DFT results

HSEsol predicts that CaRhN [P4/mmm] has a calculated band gap of 0.00 eV.
r2SCAN+rVV10 predicts that AlBN2 [Pm] (-1.5% biaxial strain in the (100) plane) has an a-axis lattice constant of 3.122 Å, a cell parameter along the b axis of 2.741 Å, a lattice constant c of 4.357 Å, a calculated density of 2.976 g cm⁻³, an average nearest-neighbour interatomic distance of 1.524 Å and a shortest center-to-vertex distance in the N coordination polyhedron of 1.373 Å.
SevenNet-0 (machine-learned potential) gives SrAu2Sn [R-3m] a bulk modulus of 54 GPa.
PET-OMat-S (machine-learned potential) gives CaCuNiP2 [I-4m2] a single-crystal elastic constant C44 of 76.34 GPa, a Poisson's ratio (Hill) of 0.255, a speed of sound (longitudinal, polycrystalline) of 6.159 km/s, a speed of sound (shear waves, polycrystal) of 3.534 km/s and a Debye temperature from elastic wave velocities of 475.3 K.
PBEsol gives AlAsCdSe [R3m] (remark: doubtful) a static dielectric constant ε_0 of 11.7.
r2SCAN+SOC gives Mo3Nb [Fm-3m] a DOS within ~0.2 eV of E_F of 0.509 states/eV per atom and an average Fermi velocity of 7.031 10⁵ m/s.
PBEsol gives AlAs3In3P [R3m] (+3% uniaxial strain along [1-100], other dimensions held) (remark: without LO-TO splitting) a highest-frequency Γ mode without LO–TO splitting of 346 cm-1.
PET-OMat-S (machine-learned potential) gives BaMoO4 [I4_1/amd] a lowest zone-center optical phonon frequency (negative if imaginary) of 57.77 cm-1, a Tr(κ_L)/3 at 300 K of 2.605 W m⁻¹ K⁻¹, a phonon thermal conductivity perpendicular to the c-axis at 300 K of 1.967 W m⁻¹ K⁻¹, a phonon thermal conductivity along the c-axis at 300 K of 3.882 W m⁻¹ K⁻¹ and an average lattice thermal conductivity of the isotopically pure crystal at 300 K of 2.621 W m⁻¹ K⁻¹.
MACE-MPA-0 (machine-learned potential) predicts that AlHfSe [P4/nmm] has a modulus of rigidity (Hill average) of 46.81 GPa, an isotropic Young's modulus in the Voigt–Reuss–Hill (VRH) scheme of 120.0 GPa, a single-crystal elastic constant C11 of 123.9 GPa, a single-crystal elastic constant C12 of 94.49 GPa, a single-crystal elastic constant C13 of 56.72 GPa and a single-crystal elastic constant C33 of 159.5 GPa.
OFR2 gives AuPtRuV [Pmmm] (remark: doubtful) a DOS within ~0.2 eV of E_F of 0.874 states/eV per atom, an average Fermi velocity of 3.072 10⁵ m/s, a spin polarization near E_F of 43.91 % and a highest spin moment of any atom of 1.084 Bohr magnetons.
HSE06 gives Mg2O4Si [P-3m1] (+1.2% uniaxial strain along [11-20]) a calculated direct gap E_g,dir of 6.635 eV. In experiments on unstrained Mg2O4Si (forsterite, Pnma), the band gap is 7.8 eV.
GAM gives Pt2W [I4/mmm] a V/N of 15.7 Å3/atom.